First-principles data

Formula & Symmetry & Method & Result \\
\hline
NpV2O6 & C2/m & r²SCAN+U & hole effective mass at 5 degrees from the crystallographic c direction 2.4 mₑ; m*$_{h}$,b 4.3 mₑ; hole mass 5° off the bc-plane normal 5.0 mₑ \\
austinite CaZn(AsO$_{4}$)(OH) & - & r2SCAN & hole mass along the a-axis 1.1 mₑ; c-axis hole mass m$_{h}$,c 17 mₑ; m*$_{h}$,b 23 mₑ \\
KGdHgTe$_{3}$ & Cmcm & r²SCAN+rVV10 & hole mass along the a-axis 0.20 mₑ; c-axis hole mass m$_{h}$,c 1.4 mₑ; m*$_{h}$,b 1.8 mₑ \\
CaTcF$_{6}$ & P312 & r2SCAN & m$_{h}$* (ab plane) 48 mₑ \\